Calculated properties

According to r2SCAN ΔSCF on r2SCAN+rVV10 geometries, a surface Ni atom (bonded to 4 Si, and to P of the adsorbate; 0.2 Å above the adsorbate-free surface's top heavy atom) beside intact adsorbed PH3 on bare, unpassivated NiSi(010) (space group No. 62, Pnma setting, b shortest) (adsorption density 0.89 nm⁻²) (remark: its lab check passed, but had no case like this; the thin slab distorts; the surface is metastable, as it has a lower form; its calibration, in a metal, may not carry over; at best metastable, as a reacted form is lower) has a Ni 2p3/2 binding energy (referenced to the Fermi level, calibrated to one measured line) of 853.35 eV.
According to PBEsol ΔSCF on r2SCAN+rVV10 geometries, a surface Ni atom (bonded to 6 Al and 4 Ni, and to Zr of the adsorbate; 0.2 Å below the adsorbate-free surface's top heavy atom) beside intact adsorbed ZrCl4 on clean NiAl(110) slab (adsorption density 1.08 nm⁻²) (remark: its lab check passed, but had no case like this) has a Ni 2p3/2 binding energy (referenced to the Fermi level, calibrated to one measured line) of 853.43 eV and a binding energy offset of the nickel 2p3/2 photoemission peak from the substrate's own peak of 0.56 eV.